Calculated properties

[HSE] orthorhombic BaO4Y2 in Cmcm, Ac on the Ba site, 1 in 4: calculated width of the largest electronic gap close to EF = 4.048 eV, calculated gap between the highest occupied and lowest unoccupied levels = 0.000 eV
[r²SCAN] tetragonal Co2Y3Zn(110) surface in P4/mmm, 7.1 Å film: D(E) averaged from about 0.2 eV below to about 0.2 eV above EF = 0.805 states/eV per atom, near-EF spin polarization = -6.73 %, highest spin moment of any atom = 1.391 μ_B